First-principles data

With DFT-r2SCAN, we obtain for ZrN deposited on BAs(001) an interfacial energy γ of 0.988 J/m2.
Calculations on Li deposited on InAs(001) with DFT-r2SCAN yield an interfacial energy γ of -2.58 J/m2.
Calculations on Ag on BeTe(110) with DFT-r2SCAN yield an interfacial energy γ of 0.777 J/m2.
With DFT-r2SCAN, we obtain for the Ag–Fe bimetal interface an interface energy of 0.935 J/m2 and a work of separation W_sep of 2.50 J/m2.
With DFT-r2SCAN, we obtain for W on AlAs(001) an interfacial energy γ of 2.15 J/m2.
With DFT-r2SCAN, we obtain for Mo deposited on CdSe(000-1) an interfacial energy γ of 1.11 J/m2.
With DFT-r2SCAN, we obtain for Sr5Si3 deposited on Ge(110) an interfacial energy γ of -0.131 J/m2.
Calculations on Os deposited on InAlP2(001) with DFT-r2SCAN yield an interfacial energy γ of 1.56 J/m2.